Q: What does r²SCAN+rVV10 with HSE06 band edges give for body-centered tetragonal In(001) on top of tetragonal LaOBr(001) (remark: this method failed a lab check: a barrier's change between two metals on one substrate)?
A: The Schottky barrier Φ_n is 1.21 eV and the Schottky barrier Φ_p is 3.81 eV.

Task: estimate the r²SCAN+rVV10 result for fluorite CaF2(110) on a monoclinic ZrSe3(001) substrate.
Answer: work of separation W_sep 0.323 J/m2, smallest cross-interface atomic separation 3.16 Å and interface dipole 0.0398 eV

Q: What does r²SCAN+rVV10 give for hexagonal ZnO(11-20) on an orthorhombic AlGaN2(100) [wurtzite (11-20)] substrate, coincidence cell 3?
A: The work of separation W_sep is 4.29 J/m2, the smallest cross-interface atomic separation is 1.83 Å and the interface dipole is -0.158 eV.

Q: What does r²SCAN give for the Ta/AlAs(110) interface?
A: The interfacial energy σ is 0.806 J/m2.